CsK4H5 in C2/m was studied in TASK, where its hole mass (harmonic mean over directions) equals 2.108 m_e. Within PBEsol, ordered Mg0.5Zn0.5SiP2 in I-4, #82 is found to have a hole mass (harmonic mean over directions) of 0.304 m_e, a shear modulus (Hill average) of 41.75 GPa, a Young's modulus (Hill average) of 107.5 GPa, a highest zone-centre vibration of the computed cell of 477.9 cm⁻¹, an energy of mixing from MgSiP2 and ZnSiP2 in the I-42d structure of 17.15 meV/atom and a Poisson's ratio (Hill average) of 0.287. KCuS in Cmcm was studied in N12, where its hole mass (harmonic mean over directions) equals 0.335 m_e. Within PBEsol, InAlBAs3 in Pmn21 (remark: doubtful: the gap is so narrow that the bands may be inverted) is found to have a hole mass (harmonic mean over directions) of 0.132 m_e. B4AsP3 in Cm, #8 was studied in r2SCAN, where its hole mass (harmonic mean over directions) equals 0.332 m_e, its shear modulus (Hill average) equals 164.9 GPa, its Young's modulus (Hill average) equals 370.2 GPa, its highest zone-centre vibration of the computed cell equals 792.8 cm⁻¹, its energy of mixing from BP and BAs in the P63mc structure equals 13.67 meV/atom and its Poisson's ratio (Hill average) equals 0.122. Within PBEsol, MgCrO4 in I41/amd is found to have a hole mass (harmonic mean over directions) of 3.576 m_e. Within r²SCAN+rVV10, TiSnS4 in P3m1, #156 (remark: doubtful) is found to have a hole mass (harmonic mean over directions) of 0.277 m_e. In2Ga2S3Te in Cm was studied in SCAN+rVV10, where its hole mass (harmonic mean over directions) equals 0.341 m_e. Mg2BeSTe2 in Imm2, #44 was studied in PBEsol (remark: doubtful), where its hole mass (harmonic mean over directions) equals 0.384 m_e. Cd4ZnS5 in I-4m2 was studied in rev-vdW-DF2, where its hole mass (harmonic mean over directions) equals 0.281 m_e. ordered Mg0.25Cd0.5Hg0.25S in I-42m, #121 was studied in PBEsol, where its hole mass (harmonic mean over directions) equals 0.398 m_e, its shear modulus (Hill average) equals 17.18 GPa, its Young's modulus (Hill average) equals 47.05 GPa, its elastic constant C11 equals 71.98 GPa and its elastic constant C12 equals 53.27 GPa. Within AM05, BaPtSO6 in P312 is found to have a hole mass (harmonic mean over directions) of 3.253 m_e. Within LDA, ordered Sn0.25Ge0.75Se in Pm, #6 is found to have a hole mass (harmonic mean over directions) of 0.394 m_e, a shear modulus (Hill average) of 24.62 GPa, a Young's modulus (Hill average) of 61.34 GPa and a Poisson's ratio (Hill average) of 0.246. Within LDA, ordered Mg0.2Cd0.2Zn0.6S0.2Se0.8 in Cm, #8 is found to have a hole mass (harmonic mean over directions) of 0.277 m_e. Zn3NCl2I in Pm, #6 was studied in GLLB-SC (remark: doubtful), where its hole mass (harmonic mean over directions) equals 0.506 m_e. KRbS in P42/mmc, #131 was studied in PBEsol, where its hole mass (harmonic mean over directions) equals 2.387 m_e, its shear modulus (Hill average) equals 8.43 GPa, its Young's modulus (Hill average) equals 22.03 GPa, its elastic constant C11 equals 30.21 GPa and its elastic constant C12 equals 15.23 GPa. HfZrN2O in I4mm, #107 was studied in PBEsol (remark: doubtful), where its hole mass (harmonic mean over directions) equals 0.583 m_e. Within optB86b-vdW, Al4BAs5 in R3m, #160 is found to have a hole mass (harmonic mean over directions) of 0.180 m_e. Within r2SCAN, ordered Sr0.5Ca0.5N6 in F222, #22 (remark: doubtful) is found to have a hole mass (harmonic mean over directions) of 3.618 m_e. Al4BN5 in R3m, #160 was studied in r2SCAN, where its hole mass (harmonic mean over directions) equals 0.729 m_e. CdSn2I6 in C2/m, #12 was studied in r²SCAN+SOC, where its hole mass (harmonic mean over directions) equals 0.688 m_e. Within PBEsol, Na2KAt3 in P-3m1, #164 is found to have a hole mass (harmonic mean over directions) of 0.644 m_e, a shear modulus (Hill average) of 6.89 GPa, a Young's modulus (Hill average) of 17.78 GPa, an elastic constant C11 of 22.15 GPa and an elastic constant C12 of 8.49 GPa. Within r2SCAN, KRhS2 in P-3m1, #164 is found to have a hole mass (harmonic mean over directions) of 1.330 m_e. Within WC, ordered Cs0.5Rb1.5S in P-4m2, #115 is found to have a hole mass (harmonic mean over directions) of 2.123 m_e, a shear modulus (Hill average) of 7.38 GPa, a Young's modulus (Hill average) of 19.32 GPa, an elastic constant C11 of 26.31 GPa and an elastic constant C12 of 14.11 GPa. Sn2GeSSe5 in P3m1, #156 was studied in r²SCAN+D3(BJ) (remark: doubtful: the gap is so narrow that the bands may be inverted), where its hole mass (harmonic mean over directions) equals 0.571 m_e. Within PBEsol, LiYAuAl in F-43m, #216 (remark: doubtful: the gap is so narrow that the bands may be inverted) is found to have a hole mass (harmonic mean over directions) of 0.339 m_e. potassium yttrium tetrafluoride in P4/mmm, #123 was studied in PBEsol (remark: doubtful), where its hole mass (harmonic mean over directions) equals 2.392 m_e. Sr3Al2As3P in C2, #5 was studied in LDA, where its hole mass (harmonic mean over directions) equals 0.284 m_e. MgCdZn4Te6 in P3m1, #156 was studied in PBEsol, where its hole mass (harmonic mean over directions) equals 0.283 m_e, its shear modulus (Hill average) equals 18.42 GPa, its Young's modulus (Hill average) equals 48.64 GPa, its elastic constant C11 equals 70.72 GPa and its elastic constant C12 equals 33.85 GPa. Within HISS, Zn3In3As2PTe3 in Cm, #8 is found to have a hole mass (harmonic mean over directions) of 0.188 m_e, a shear modulus (Hill average) of 30.44 GPa, a Young's modulus (Hill average) of 77.99 GPa, a highest zone-centre vibration of the computed cell of 332.7 cm⁻¹, an energy of mixing from ZnInAsTe and ZnInPTe in the R3m structure of 0.002 meV/atom and a Poisson's ratio (Hill average) of 0.281. LaScTa2O8 in C2 was studied in LDA (remark: doubtful), where its hole mass (harmonic mean over directions) equals 2.433 m_e. Within HSE06, lithium gallium selenide in P-4m2, #115 (remark: doubtful) is found to have a hole mass (harmonic mean over directions) of 0.508 m_e.